First-principles data

We ran DFT (PBEsol) on CdRuFe<sub>2</sub> (Fm-3m, #225) and found that its mean atomic volume is 13.9 Å³/atom.